crystal; system; functional; remark; ¹⁷O C_Q [MHz]; η_Q
amorphous InGaZnO4 of low density (5.53 g/cm³); "O atom (bonded to 1 In and 2 Zn; to 2 In and 2 Zn without the defect; 2.94 Å from the defect) at an O vacancy holding one H (charge -1; as H on metal; the missing O was bonded to 1 In, 1 Ga and 2 Zn; nearest metals Zn at 1.9 Å, Ga at 1.9 Å, In at 2.3 Å, Zn at 2.4 Å and Ga at 3.5 Å)"; r²SCAN; "such values missed their lab check; a learned potential made the glass; it may ionize in a larger cell; metals trap two of the electrons, and in HSE06 such forms are almost never as stable as charge +1"; 5.13; 0.17